First-principles data

r2SCAN run on tetragonal intermetallic Sc2Ni2Sn (space group #127) finished: near-Fermi-level density of states (DOS, window half-width ≈ 0.2 eV) = 0.646 states/eV per atom
PBEsol run on (010)-oriented orthorhombic ordered PdSi0.5Ge0.5 surface (space group #26), film thickness 12.3 Å finished: near-Fermi-level density of states (DOS, window half-width ≈ 0.2 eV) = 0.428 states/eV per atom
r2SCAN run on (001)-oriented monoclinic intermetallic Ru3Co surface (space group #12), film thickness 9.1 Å (remark: doubtful: it includes the strain energy of another functional's geometry) finished: specific surface energy = 2.77 J/m2
PBE run on monoclinic ordered AlP0.75Sb0.25 (space group #8) finished: volume per atom = 23.0 Å3/atom